Simulation summary

With RPBE on rescaled r2SCAN geometries, we obtain for migration of the C interstitial in WSi$_{2}$ [I4/mmm, no. 139] (remark: not checked against measurements) a classical energy barrier to three-dimensional migration (no ZPE) of 1.12 eV and an activation energy for three-dimensional migration including r2SCAN zero-point energy of 1.06 eV. Calculations on the band of the O-H stretch of weakly hydrogen-bonded OH bonded to Ga (one mode per cell) at the reacting site before the step O-H* + MoO2Cl2 → O-MoO2Cl* + HCl on amorphous InGaZnO4 with 6.9 OH per nm² (1.2 nm² cell) with rev-vdW-DF2 (remark: not checked against measurements; one small patch, and a learned potential made the glass) yield an IR intensity per cell from the dynamic dipole normal to the surface of 6.0 km/mol. With r2SCAN+rVV10//rev-vdW-DF2, we obtain for the surface reaction SiF$_{4}$* ⟶ SiF$_{3}$* + F* over Si-terminated MnP-type RhSi (011) (b < a < c) bearing 15.2 Si per nm² of precoverage (1.58 nm² surface supercell) (remark: the same calculation in rev-vdW-DF2 missed its lab check on clean surfaces' barriers; it binds differently on the clean surface) a transition-state energy relative to that on the clean surface, both referenced to the gas phase of 0.18 eV. Calculations on an Ag substitutional on Te in alpha-TeO$_{2}$ [P4$_{1}$2$_{1}$2, no. 92] with DD-RSH-CAM yield a ZPL (e⁻ capture at q = -2) of 2.82 eV, a d$_{FC}$ (electron capture, initial charge state -2) of 1.26 eV, a mean phonon energy E$_{ph}$ for capture of an electron by the -2 charge state of 58 meV, a classical activation energy for non-radiative electron capture by a centre of charge -2 of 0.49 eV, a photoluminescence peak energy for radiative recombination of a conduction-band electron with the defect in charge state -2 of 1.57 eV and an emission bandwidth at room temperature for electron capture by a center of charge -2 of 0.71 eV. With DD-PBE0 on HSE06 geometries, we obtain for the Si vacancy complexed with a Ti substitutional on Hf in hafnon (HfSiO$_{4}$) (charge -3, spin 1/2, about Cs symmetry, nucleus: O with 1 Si at 1.62 Å and 2 Hf at 2.26 to 2.27 Å, 2.21 Å from the atom with the most spin) an isotropic hyperfine interaction with the oxygen-17 nucleus of -83.8 MHz, a ¹⁷O dipolar hyperfine coupling T (A∥ = a$_{iso}$ + 2T) of -13.7 MHz, a quadrupolar coupling constant χ of oxygen-17 of -3.90 MHz and a N↑ − N↓ in the atom's Voronoi cell of 0.082 electrons. Calculations on a F substitutional on O complexed with a Ba substitutional on Hf in monoclinic HfO$_{2}$ (charge -1, on the O site with 3 Hf at 2.04 to 2.14 Å, atom: Ba with 6 O at 2.36 to 2.60 Å and 1 F at 2.42 Å, part of the defect) with HSE06 ΔSCF on r2SCAN geometries (remark: such values missed their lab check, which had only other elements) yield a Ba 3d binding energy minus that of barium substituting for hafnium in charge state -2 of 0.53 eV. Calculations on an isolated In atom adsorbed at the B-type ledge of Au(111) (triangular microfacet geometry) with r2SCAN+rVV10 (remark: this method missed its lab check on metal adatoms) yield a ΔE$_{ads}$ at the bottom of the step, from the free atom (negative for exothermic adsorption) of -3.635 eV. With rev-vdW-DF2, we obtain for CCHCHCHCO(ads) on Ir(100) (remark: this method missed its lab check) an E$_{form}$ (ref. CH$_{4}$(g), H$_{2}$O(g), H$_{2}$(g)) of 4.67 eV. With r2SCAN-D4/SMD//B3LYP-D4, we obtain for the aqueous cleavage of the Si-Si bond of SiH(OSiH3)(SiH3)-SiH3 (a cluster model of silicon's native oxide) by HF with H3O⁺ (reactants plus 3 explicit H2O, preformed etchant complex conc. 1 M, direct non-adduct route) (remark: this method missed its lab check) a Gibbs free energy barrier at 25 °C (largest rise from the reactants or any preceding minimum) of 127.7 kJ mol⁻¹ and a log₁₀(k$_{TST}$/s⁻¹) per bond (25 °C, [preassociated etchant] = 1 M) of -9.6. With PBEsol at r2SCAN's lattice, we obtain for the P vacancy complexed with a N substitutional on P in zinc-blende GaP (charge -1, C1 symmetry, local vibrational mode: the highest of 3) a harmonic frequency calculated in the 64-atom host supercell with one k-point of 493 cm⁻¹. With DFT-HSE06, we obtain for Al on C's site next to a vacancy of C in C [Fd-3m] (charge -1, spin 1, about D3d symmetry, nucleus: Al with 6 C at 2.02 Å, part of the defect, 2.02 Å from the atom with the most spin) a ²⁷Al quadrupolar coupling constant of 0.34 MHz, a N↑ − N↓ in the atom's Voronoi cell of 0.039 electrons, a PAW-sphere s spin population of the atom of -0.018 electrons, a site-projected net spin of p character (PAW sphere) of -0.034 electrons and a d-orbital spin population in the atom's PAW sphere of 0.091 electrons. Calculations on an O atom (bonded to 1 In and 2 Ga; 3.86 Å from the defect) at interstitial H (charge -1; as H on metal; nearest metals Ga at 1.5 Å, Ga at 2.7 Å, Ga at 2.9 Å, In at 3.2 Å and Ga at 3.3 Å) in indium gallium oxide (amorphous, 1 In per 5 Ga) with DFT-r2SCAN (remark: not checked against measurements; a learned potential made the glass; usually not the lowest form at this charge; includes a lasting rearrangement of the glass; without the cell's charged background, about 0.2 eV higher per unit of positive charge; with the core hole its sign may differ) yield an initial-state O 1s core-level binding energy shift relative to the O average in the defect-free film of 0.07 eV and an initial-state O 1s core-level binding energy shift relative to the same atom in the defect-free structure of 0.20 eV.